CuSO₄ (Pnma, #62), (010) surface plane, top layer a half layer of O, then a half layer of SO₂, a half layer of O and Cu by r²SCAN -> sphere-integrated magnetisation of the outermost copper atoms 0.63 μB
Sr₂DyRuO₆ (P2₁/c, #14), (010) surface plane, top layer O, then O and Sr by r²SCAN (remark: 4f moments left out) -> sphere-integrated magnetisation of the outermost ruthenium atoms 1.37 μB
VGa (P4/mmm, #123), (101) surface plane, top layer VGa, then VGa by r²SCAN -> sphere-integrated magnetisation of the outermost vanadium atoms 1.94 μB
BaTm₂CoO₅ (Pnma, #62), (100) surface plane, top layer 2 O, then Tm by r²SCAN+U (remark: 4f moments left out) -> sphere-integrated magnetisation of the outermost cobalt atoms 2.46 μB
CeCo₃B₂ (P6/mmm, #191), (0001) surface plane, top layer a half layer of CeB₂, then 3 Co by r²SCAN -> sphere-integrated magnetisation of the outermost cerium atoms 1.07 μB
BaCo₂Ge₂ (I4/mmm, #139), (103) surface plane, top layer Co, then Ge by r²SCAN -> sphere-integrated magnetisation of the outermost cobalt atoms 1.67 μB
MnIr₄ (I4/m, #87), (101) surface plane, top layer a half layer of Mn, then Ir by r²SCAN -> sphere-integrated magnetisation of the outermost manganese atoms 4.09 μB
Ni₃Fe₄(PO₄)₆ (P-1, #2), (010) surface plane, top layer a half layer of O, then a half layer of O and FeO by r²SCAN+U -> sphere-integrated magnetisation of the outermost iron atoms 3.81 μB, sphere-integrated magnetisation of the outermost nickel atoms 1.69 μB
Fe₃Ge₄ (C2/m, #12), (20-1) surface plane, top layer Ge, then Ge and Fe by r²SCAN -> sphere-integrated magnetisation of the outermost iron atoms 2.61 μB
CaCo₂P₂ (I4/mmm, #139), (101) surface plane, top layer P, then Co by r²SCAN -> sphere-integrated magnetisation of the outermost cobalt atoms 0.10 μB
hexagonal NiSe (P6₃/mmc, #194), (0001) surface plane, top layer a half layer of Se, then Ni by r²SCAN -> sphere-integrated magnetisation of the outermost nickel atoms 0.92 μB